Computed values

We ran r²SCAN ΔSCF on r²SCAN+rVV10 geometries on a surface Ga atom (bonded to 3 O, and to C of the adsorbate; 1.2 Å below the adsorbate-free surface's top heavy atom) beside reacted CF2 (split into CF (on Ga and O) and F (on Ga and Zn)) on bare non-crystalline InGaZnO₄ (coverage 0.86 per nm²) (remark: its lab check passed, but had no case like this; one small patch, and a learned potential made the glass; its calibration, in a metal, may not carry over; other products may be lower) and found that its Ga 2p3/2 core-level binding energy (CLBE, from the surface's pre-adsorption vacuum level, aligned to one measured peak) is 1124.06 eV.